Computed values

the gas-phase dissociation LuOCl⁺ → LuO⁺ + Cl / ωB97M-V//ωB97X-D3(BJ) (remark: not checked against measurements) / dissociation energy at 0 K 2.63 eV
the Nb adatom on Nb/Si-terminated C40 NbSi2(11-20), ideal cut, lowest-energy termination / PBEsol (remark: the same calculation in r2SCAN missed its lab check on pure metals' adatoms; a lower path may exist; may not be converged with the cell's size; this ideal face wouldn't be stable in equilibrium) / migration barrier (along [001]) 3.17 eV / activation energy of diffusion, formation plus migration (along [001], stoichiometric crystal at 300 °C) 4.50 eV / migration barrier counted from the lowest metastable state on its path (along [001]) 1.88 eV
the gas-phase dissociation TaF4(NHtBu) → TaF3(NHtBu) + F / PBE0-D3(BJ)//ωB97X-D3(BJ) (remark: not checked against measurements) / bond dissociation energy at 0 K 6.01 eV
interstitial O in non-crystalline In-Zn oxide of metal ratio In:Zn = 1:1, at a site where it rests at charge 0 as a peroxide ion, with O bonded to Zn at 2.01 Å, Zn at 2.09 Å, In at 2.22 Å, and O bonded to In at 2.15 Å, In at 2.46 Å / HSE06 (remark: a learned potential made the glass; not checked against measurements, and a related check on crystals missed; one site in one model) / transition level above valence band (0/-2) 1.21 eV
O vacancy near an interface of the Hf$_{0.5}$Zr$_{0.5}$O$_{2}$/SiO$_{2}$/Si(001) stack, 2.6 Å into the amorphous SiO2 from interface 3, the second interface of SiO2 with Hf0.5Zr0.5O2, at a site bonded to 1 Hf + 1 Si / HSE06 (remark: one site in one model) / net spin moment (charge state +2) 0.00 μB / shortest distance across the vacancy, Si-Hf (charge state +2) 4.60 Å
the gas-phase dissociation WHF3⁺ → WF3 + H⁺ / ωB97M-V//ωB97X-D3(BJ) (remark: not checked against measurements; a ground state's spin is unsure) / dissociation energy at 0 K 7.69 eV
tetragonal Hf$_{0.5}$Zr$_{0.5}$O$_{2}$ (P42/nmc) with cation sites 12.5% occupied by Nb and 3.12% vacant as charge compensation, stress-free, Zr$_{14}$Hf$_{13}$Nb$_{4}$O$_{64}$ SQS supercell, one configuration / HSE06 (remark: the same calculation in r2SCAN+rVV10 missed its lab check; the tetragonal cell is distorted, and is tetragonal only on average; linear only in small fields) / mean static permittivity (at fixed strain) 51.5 / lowest principal static permittivity (at fixed strain) 20.5 / middle principal static permittivity (at fixed strain) 44.8 / highest principal static permittivity (at fixed strain) 89.1
layered hexagonal (held flat) Ga0.75Sc0.25N with In on 12.5% of the cation sites, stress-free, one quasi-random Ga30Sc12In6N48 cell / PBEsol (remark: not checked against measurements) / lattice constant a 3.465 Å / lattice constant c 4.625 Å